Compound & Symmetry & Theory & Lowest optical phonon frequency at Γ (imaginary shown as negative) [cm-1] \\
\hline
CdPtF6 & P-31c & PBEsol & 68.27 \\